## TiZnBi intermetallic, (001) slab, thickness ≈ 14 Å, indexed as {001} in the underlying tetragonal cell, Sb substituted for the outermost Bi
DFT (PBEsol) results
density of states within about 0.2 eV of the Fermi level: 0.631 states/eV per atom

## Ti4AgAl5 in P4/mmm, (110) surface, 6.0 Å film
r2SCAN meta-GGA results
work function: 4.16 eV

## YAgAl intermetallic in #187
DFT-LDA results
remark: doubtful: it includes the strain energy of another functional's geometry
energy of formation: -0.45 eV/atom

## MgLaNiAl intermetallic, (110) slab, slab thickness of about 8 Å, indexed in the ordered cell, Al atoms nearest the surface replaced with In
WC results
work function: 3.66 eV